First-principles data

formula  symmetry  case  theory  remark  result
BaSrIn4O8  Pm  -  SevenNet-0 (machine-learned potential)  -  ΔEf -1.94 eV/atom
ZnPd4Ti2Mg  No. 166  neutral palladium monovacancy (8-fold site), 32-atom host supercell  HSE06 hybrid DFT  -  mean density of states in a window of roughly ±0.4 eV centred on EF 0.596 states/eV per atom
Ti6N  No. 162  oxygen atom occupying a nitrogen lattice site, 1 in every 4 substituted  DFT-LDA  doubtful: it includes the strain energy of another functional's geometry  energy of substitution -1.75 eV
PtFr2Te2  No. 71  neutral francium self-interstitial, supercell size: 35 atoms, reference: pure elements  MS-PBEl  doubtful: it includes the strain energy of another functional's geometry  formation enthalpy 2.21 eV
Zr5N5O2  No. 12  neutral nitrogen monovacancy (5-fold site), supercell size: 36 atoms, reference: pure elements  HSE06 hybrid DFT  doubtful: it includes the strain energy of another functional's geometry  formation enthalpy 3.32 eV
SrBaNCl  No. 160  (11-20) surface, d_slab = 3.9 Å  r2SCAN+D4+SOC  -  ionization potential 2.46 eV
Nb8N  No. 136  tungsten atom occupying a niobium lattice site (14-fold site), 1 in every 32 substituted  DFT-LDA  -  mean density of states in a window of roughly ±0.4 eV centred on EF 0.859 states/eV per atom
CuPdSrGe2  No. 119  (100) surface, d_slab = 4.3 Å  BEEF-vdW  doubtful: it includes the strain energy of another functional's geometry  surface energy σ 0.84 J m-2
Sn2TeSe  P4/mmm  -  DFT (PBEsol)  -  average volume per atom 28.7 Å³ per atom
SnPb5Se6  No. 164  neutral selenium monovacancy (site 2 of 3), 36-atom host supercell  HSE06 hybrid DFT  -  calculated energy gap between occupied and unoccupied states 0.374 eV
ReTaSi  No. 157  vanadium atom occupying a tantalum lattice site, 1 in every 9 substituted  r2SCAN meta-GGA  -  a 6.814 Å; length of lattice vector c 3.270 Å; average distance from the dopant site to its 11 nearest neighbors 2.753 Å; lattice volume change on a per-atom basis -0.865 %
Sn3InTe4  No. 123  neutral indium monovacancy, supercell size: 32 atoms, reference: pure elements  DFT (PBEsol)  -  formation enthalpy 0.51 eV